Computed values

Compound	Space group	Theory	Rigidity modulus [GPa]	Young modulus [GPa]	Poisson ratio	Density ρ [g cm⁻³]	Bulk modulus B [GPa]	Ranganathan–Ostoja-Starzewski anisotropy index
Ca1 In4 Sn1	Cmcm	DFT-r2SCAN	10.0	27.8	0.39	6.49	42.4	3.2
As2 Ba3 Pd2	Immm	r2SCAN+rVV10	19.4	51.2	0.32	6.35	46.5	0.51
Ag1 Ga5 S4 Se4	P-42m	DFT-r2SCAN	20.4	52.5	0.29	4.54	40.6	1.0
Ga5 Pd2 Y1	Immm	DFT-r2SCAN	32.2	87.6	0.36	7.66	105	0.35